First-principles data

Task: estimate the GGA-PBEsol result for AuHf8C4SeBr7 (P3m1).
Answer: ΔH$_f$ -1.10 eV atom⁻¹

Q: What does DFT-LDA give for the vanadium copper silicide VCuSi (#129)?
A: The ΔH$_f$ is -0.35 eV atom⁻¹.

Q: What does HSE06 hybrid DFT give for lanthanum scandate (LaScO$_3$) (#194)?
A: The ΔH$_f$ is -3.59 eV atom⁻¹.

Task: estimate the r2SCAN meta-GGA result for Ba$_2$LaCu$_2$TaO$_9$ (#123).
Answer: ΔH$_f$ -2.50 eV atom⁻¹

Q: What does r2SCAN meta-GGA give for EuZn$_7$Ni$_8$(CN)$_{32}$ (#111)?
A: The ΔH$_f$ is 0.15 eV atom⁻¹.

Q: What does r2SCAN+rVV10 give for the Cs-Rb-Ni-In compound CsRbNi$_9$In$_{11}$ (#164)?
A: The ΔH$_f$ is -0.21 eV atom⁻¹.

Task: estimate the r2SCAN+D4 result for AsTe$_2$ (#12).
Answer: ΔH$_f$ 0.07 eV atom⁻¹

Q: What does r2SCAN meta-GGA give for the lutetium scandium arsenide LuScAs$_2$ (#141)?
A: The ΔH$_f$ is -1.63 eV atom⁻¹.